DFT results

Task: estimate the r²SCAN result for Ba$_2$AuGe [Cmcm, orthorhombic].
Answer: interband part of Im ε(ω) at a photon energy of 0.5 eV 8.1, interband part of Im ε(ω) at a photon energy of 0.75 eV 20, interband part of Im ε(ω) at a photon energy of 1 eV 19, interband part of Im ε(ω) at a photon energy of 1.25 eV 20, interband part of Im ε(ω) at a photon energy of 1.5 eV 12 and interband part of Im ε(ω) at a photon energy of 2 eV 8.3